Task: estimate the DFT-r2SCAN result for ZrNb3O6 (space group R-3).
Answer: total magnetic moment per atom 0.00 μB/atom

Q: What does DFT-r2SCAN give for tetragonal LiLa$_{2}$Ni$_{4}$Ge$_{3}$ (space group P4mm) (remark: the magnetic order is undecided)?
A: The total magnetic moment per atom is 0.08 μB/atom.

Q: What does DFT-HSE06 give for orthorhombic Al$_{2}$SiO$_{4}$F$_{2}$ (space group Pnma)?
A: The total magnetic moment per atom is 0.00 μB/atom.

Task: estimate the DFT-r2SCAN result for orthorhombic Li$_{4}$Ba$_{3}$As$_{4}$ (space group Immm).
Answer: total magnetic moment per atom 0.00 μB/atom

Task: estimate the DFT-r2SCAN result for rhombohedral FeCo$_{3}$Ni$_{3}$ (space group R3).
Answer: total magnetic moment per atom 1.46 μB/atom

Task: estimate the r2SCAN+rVV10 result for orthorhombic Zr$_{2}$PtSi$_{2}$ (space group Immm).
Answer: total magnetic moment per atom 0.00 μB/atom

Q: What does r2SCAN+rVV10 give for tetragonal Tl$_{3}$In$_{5}$Se$_{8}$ (space group P422)?
A: The total magnetic moment per atom is 0.00 μB/atom.

Q: What does r2SCAN+rVV10 give for hexagonal SrIn$_{2}$As$_{2}$ (space group P6$_{3}$/mmc)?
A: The total magnetic moment per atom is 0.00 μB/atom.

Task: estimate the DFT-r2SCAN result for cubic HfAs (space group P2$_{1}$3).
Answer: total magnetic moment per atom 0.00 μB/atom

Task: estimate the r2SCAN+rVV10 result for cadmium tin phosphide chalcopyrite.
Answer: total magnetic moment per atom 0.00 μB/atom

Q: What does DFT-r2SCAN give for tetragonal CuGaI$_{4}$ (space group I-4)?
A: The total magnetic moment per atom is 0.00 μB/atom.

Q: What does DFT-r2SCAN give for Sr4Rh3C5 (space group C2/m)?
A: The total magnetic moment per atom is 0.00 μB/atom.

Task: estimate the DFT-r2SCAN result for orthorhombic BaIn$_{2}$Sb$_{4}$ (space group Pmn2$_{1}$).
Answer: total magnetic moment per atom 0.00 μB/atom

Q: What does DFT-r2SCAN give for hexagonal close-packed vanadium?
A: The total magnetic moment per atom is 0.00 μB/atom.

Task: estimate the r2SCAN+rVV10 result for monoclinic BaSn$_{3}$S$_{4}$ (space group Pm).
Answer: total magnetic moment per atom 0.00 μB/atom

Q: What does DFT-r2SCAN give for hexagonal TmTaB$_{4}$ (space group P6/mmm) (remark: 4f moments left out)?
A: The total magnetic moment per atom is 0.00 μB/atom.